## MgCdSi2As4 in I-4
HSE06+SOC results
intrinsic c-axis thermopower at 900 K: -224 μV K⁻¹